Calculated properties

With HSEsol, we obtain for BaCuGaGe$_2$ in I-4m2, No. 119 an electronic DOS in a window of about ±0.2 eV centered on the Fermi energy of 0.204 states/eV per atom.

Calculations on TaCo3Al2 in P4/mmm with PBEsol yield an average volume per atom of 12 Å3/atom.

Calculations on HfMg in P4/nmm, No. 129 (keeping the HfCd lattice) with AM05 (remark: doubtful) yield an average Fermi velocity of 4.129 10⁵ m/s.

Calculations on ordered In$_{1.5}$Al$_{0.5}$O$_3$ in R3, No. 146 with HSE12s+SOC yield a conduction-band effective mass of 0.27 m0.

Calculations on chalcopyrite AgInS$_2$ (under biaxial strain of -3% in the (001) plane) with HSE06 yield a computed E$_g$ of 1.5 eV. When unstrained AgInS2 (chalcopyrite, I-42d) is measured, the band gap is 1.9 eV.

With HSE06, we obtain for SrZrSi$_2$O$_7$ in C2, No. 5 ((001) biaxial strain, ε$_∥$ = +2%, ε$_⊥$ = 0) a computed direct band gap of 6.293 eV.

Calculations on MnCo$_5$Pt$_2$ in I4/mmm, No. 139 with SevenNet-l3i5 (machine-learned potential) yield a S-wave velocity of the polycrystalline material of 2.759 km s⁻¹ and a θ$_D$ from the mean sound velocity of 395.2 K.

With r²SCAN, we obtain for Nb2Ni in I4/mcm (remark: without LO-TO splitting) a highest-frequency Γ mode without LO–TO splitting of 318 cm^-1.